Simulation summary

compound, case, functional, remark, result
aqueous cleavage of the Si-C bond of Si(OH)F2-CH2SiH3 (a cluster model of SiC or SiCO) by water (helped by NH3), "3 further explicit waters, etchant at 1 mol/L, associative path", ωB97M-V/C-PCM//B3LYP-D4, this method missed its lab check; the change with temperature is unreliable, log10 of the per-bond transition state theory rate in s⁻¹ at 80 °C in 1 M etchant -8.4
reaction of the SiGe model cluster GeH2(OH)-SiH3 with OH⁻ and N(CH3)4⁺ in water that breaks the Ge–Si bond, "3 further explicit waters, etchant at 1 mol/L, its parts already together, associative path", ωB97M-V/C-PCM//B3LYP-D4, this method missed its lab check; the change with temperature is unreliable; ωB97M-V's barriers for Ge and SiGe are far above those from measured etch rates, decadic logarithm of the Eyring–Polanyi rate per bond in s⁻¹ at 80 °C with the pre-formed etchant complex at 1 mol dm⁻³ 0.2